Computed values

Within r2SCAN, a (11-20)-oriented surface of rhombohedral Zr6AlN (R-3) (4.2 Å thick) is found to have an electronic DOS in a window of about ±0.2 eV centered on the Fermi energy of 1.130 states/eV per atom.